DFT results

formula & symmetry & method & theoretical band gap [eV] & experimental value \\
\hline
β-vanadia & P2_1/m & an optimally tuned hybrid & 2.86 & V2O5 (Pmmn): band gap 2.3 eV \\
Tl3BO3 (thallium(I) orthoborate) & P6_3/m & r2SCAN & 1.64 & - \\
Y2SbTe & P4/mmm & r²SCAN+rVV10 & 0.00 & - \\
La2AsSe & P4/mmm & r²SCAN+rVV10 & 0.00 & - \\
BaAlSiH & P3m1 & r²SCAN+rVV10 & 0.94 & - \\
Ga15BN16 & P3m1 & r²SCANh & 3.22 & - \\
Lu2Ir2Al & Immm & r2SCAN & 0.00 & - \\
Ga27As26P & F-43m & HSE06 & 1.41 & - \\
NbSi31 & I-43m & r2SCAN & 0.00 & - \\
Mg26MnO27 & Fm-3m & r2SCAN & 3.05 & - \\